First-principles data

Calculations on Cd4SeTe4Zn (Cm) with GGA-PBEsol yield a bulk modulus of 45 GPa.
With GGA-PBEsol, we obtain for CrOs5V6 (Immm) a volume of 13.1 Å³ per atom.
Calculations on the neutral point defect V_{Zn} (site 7 of 7) in HgSeTe7Zn7 (Pm) (32-atom cell, from the pure elements) with optB88-vdW (remark: doubtful: it includes the strain energy of another functional's geometry) yield a formation energy of 1.50 eV.
Calculations on Sn substituting for In (site 1 of 3) in Pt3In2 (P63/mmc) (1 in 16) with GGA-PBEsol yield a density of states within about 0.4 eV of the Fermi level of 0.224 states/eV per atom.
Calculations on a vanadium substitutional on tin in Al2O5Sn (Cmcm) (1 in 6) with HSE yield a theoretical gap between filled and empty levels of 3.141 eV, a net spin moment of the cell of 1 μB and a largest spin moment on one atom of 0.836 μB.
With MACE-MPA-0 (machine-learned potential), we obtain for O3PbZr (001) (P21/c) (11.3 Å film) a surface energy of 0.46 J/m².
Calculations on PScSr (100) (P4/nmm) (16.6 Å film) with HSE03 yield a work function of 3.12 eV.
Calculations on AgF6FeK (100) (C2) (5.9 Å film) with HSE12 yield a theoretical band gap of 3.76 eV.
Calculations on the neutral point defect V_{F} (site 1 of 4) in BaBr2F8 (I-4) (44-atom cell) with r²SCAN yield a net spin moment of the cell of 1 μB and a largest spin moment on one atom of 0.326 μB.
With DSH, we obtain for Fr2O4TaTl (Imm2) a theoretical widest gap near the Fermi level of 6.100 eV and a theoretical gap between filled and empty levels of 6.100 eV.
Calculations on As2Ga4InSb3 (I-4m2) with GGA-PBEsol yield a theoretical band gap of 0.00 eV.
Calculations on Rh substituting for Ge in LiNbO3-type ZnGeO3 (R3c) (12.5% Rh) with r²SCAN yield a lattice constant a of 5.034 Å, a lattice constant c of 13.12 Å, a mean distance from the doped site to its 6 nearest neighbours of 1.993 Å and a change in volume per atom of 1.257 %.